Computed values

compound  symmetry  case  functional  result
alpha-ThSi2-type strontium disilicide  -  p-type conduction  HSE06+SOC  Seebeck coefficient α for a doping density of 1e+18/cm³ at 900 K -3 uV/K; Seebeck coefficient α for a doping density of 1e+19/cm³ at 900 K -3 uV/K; Seebeck coefficient α for a doping density of 1e+20/cm³ at 900 K -3 uV/K; Seebeck coefficient α for a doping density of 1e+21/cm³ at 900 K -2 uV/K
211 MAX phase AlNb2C  -  -  DFT (r2SCAN)  root-mean-square displacement of Nb along one axis at 298 K 0.053 Å; root-mean-square displacement of Al along one axis at 298 K 0.082 Å; root-mean-square displacement of C along one axis at 298 K 0.062 Å
SiSeS  Ima2, #46  electrons as charge carriers  r2SCAN+SOC  Seebeck coefficient α for a doping density of 1e+18/cm³ at 600 K -587 uV/K; Seebeck coefficient α for a doping density of 1e+19/cm³ at 600 K -390 uV/K; Seebeck coefficient α for a doping density of 1e+20/cm³ at 600 K -199 uV/K; Seebeck coefficient α for a doping density of 1e+21/cm³ at 600 K -66 uV/K
InGaF6  R-3  electrons  r2SCAN+SOC  Seebeck coefficient α for a doping density of 1e+18/cm³ at 600 K -498 uV/K; Seebeck coefficient α for a doping density of 1e+19/cm³ at 600 K -302 uV/K; Seebeck coefficient α for a doping density of 1e+20/cm³ at 600 K -127 uV/K